Simulation summary

compound	space group	system	functional	remark	result
BaV8O21	P-1	interstitial V	r2SCAN with HSE06 band edges	further charges may be stable	number of unpaired spins in charge state +5 0.00; number of unpaired spins in charge state +4 1
beta-La2WO6 (100) surface	P212121	terminated by a half layer of La4O2 over 4 O	DFT-r2SCAN	-	shift of the outer O atoms toward the vacuum, relative to the slab midplane 0.10 Å